First-principles data

We ran DFT (PBEsol) on tantalum-site scandium (site 2 of 3) in ZrTaC2 in No. 156 (on 1 of 9 sublattice sites) and found that its ΔE_sub is -0.34 eV. We ran hybrid DFT (HSE06) on gold-site silver (site 1 of 4) in Au4In3Sn3 in No. 156 (on 1 of 12 sublattice sites) and found that its ΔE_sub is 0.61 eV. We ran optB88-vdW on platinum-site ruthenium (11-fold site) in Pt2Ge in No. 157 (on 1 of 18 sublattice sites) (remark: doubtful: it includes the strain energy of another functional's geometry) and found that its ΔE_sub is 0.87 eV. When selenium-site gold (site 1 of 3) in HfSe3 (hafnium triselenide) in No. 11 (on 1 of 24 sublattice sites) is calculated with r2SCAN+D3(BJ), the ΔE_sub is 1.08 eV. We ran BEEF-vdW on Pt substituting for Al (6-fold site) in delta-Al3Ni2 in P-3m1 (1 in 18) and found that its ΔE_sub is 1.16 eV. We ran r2SCAN+SOC on niobium-site hafnium in A15 Nb3Rh (on 1 of 24 sublattice sites) and found that its ΔE_sub is -0.19 eV. We ran r2SCAN+SOC on C substituting for N in Zr3GaN2 in P63/mmc (1 in 12) (remark: doubtful: it includes the strain energy of another functional's geometry) and found that its ΔE_sub is 1.56 eV. We ran DFT (PBEsol) on Cd substituting for Sb in Pd7SnSb2 in Fmmm (1 in 6) and found that its ΔE_sub is 0.81 eV. We ran DFT-LDA on platinum-site iron in MgCu2-type BaPt2 (on 1 of 16 sublattice sites) (remark: doubtful: it includes the strain energy of another functional's geometry) and found that its ΔE_sub is 2.07 eV. We ran MACE-MPA-0 (machine-learned potential) on bismuth-site silicon in Ba3BiO in No. 166 (on 1 of 7 sublattice sites) and found that its ΔE_sub is 1.52 eV. We ran PET-OMat-S (machine-learned potential) on bromine-site tellurium in Pb2As3O6Br in No. 11 (on 1 of 4 sublattice sites) and found that its ΔE_sub is 2.19 eV. When tin-site germanium in Pd5SnP in No. 123 (on 1 of 4 sublattice sites) is calculated with MACE-MPA-0 (machine-learned potential), the ΔE_sub is 0.62 eV.